Simulation summary

r²SCAN with spin-orbit coupling gives RbOsCl6 (F-43m) (spins: c) a band gap by r2SCAN with spin-orbit coupling of 0.91 eV.